Calculated properties

Q: What does PET-MAD-S 1.6 (machine-learned potential) give for Cu2ZnSiS2Se2 (space group Fmm2)?
A: The bulk modulus B is 74 GPa.

Q: What does DFT-LDA give for In2Sn2BiSb (space group P-4m2) (remark: doubtful: the cell and its end members may not have kept one structure)?
A: The mixing energy relative to InSnBi and InSnSb in the F-43m structure is -1.119 meV/atom.